According to HSE, GaZrCN (R3m, #160) has a calculated electronic band gap of 1.67 eV.

According to PBEsol+DMFT, Cu2CrBr6 (R-3, #148) has a calculated electronic band gap of 0.00 eV.